Simulation summary

With G0W0@ωB97X-D3(BJ)//ωB97X-D3(BJ), we obtain for gaseous YF2 (name: yttrium difluoride) (remark: not checked against measurements) a binding energy of occupied level 7, counted from the highest, with levels of like energy grouped of 33.9 eV, a binding energy of occupied level 8, counted from the highest, with levels of like energy grouped of 36.0 eV and a binding energy of occupied level 9, counted from the highest, with levels of like energy grouped of 36.5 eV.